## TiTaVMoSi8 (Pmm2)
DFT-PBE results
remark: doubtful: the cell and its end members may not have kept one structure
mixing enthalpy with respect to Pmm2 TiTa2MoSi8 and Pmm2 TiV2MoSi8: 2.106 meV/atom